First-principles data

[r²SCAN] Ga4HgAs4S (R3m, rhombohedral): atomic volume = 23.3 Å^3/atom
[r²SCAN] ordered Sr0.5Ca0.5AlSiO4F (C2, monoclinic), biaxial ε_∥ = -1.5%, (010) plane: longest Sr–neighbour distance in the first coordination sphere = 2.613 Å, strain component in the direction normal to (010) = 0.732 %
[HSE] Zn3Hg3SeS3Te2 (Cm, monoclinic) (remark: doubtful: it includes the strain energy of another functional's geometry): Hg3Zn3Se4Te2–Hg3Zn3S4Te2 mixing energy (Cm endmembers as reference) = 0.046 meV/atom
[GGA-PBEsol] LuKTe2 (R-3m, rhombohedral): ε_s = 13.4
[r²SCAN] SrNiSeO6 (P312), at 2 GPa: computed bandgap energy = 1.66 eV
[rVV10] Ga2Se2S (Cm, monoclinic): atomic volume = 23.3 Å^3/atom
[GGA-PBEsol] CdAgSeF (P4/nmm, tetragonal): ΔH_f = -0.86 eV/atom
[LDA] MgCaSe2 (R3m, rhombohedral): conduction-band effective mass = 0.82 mₑ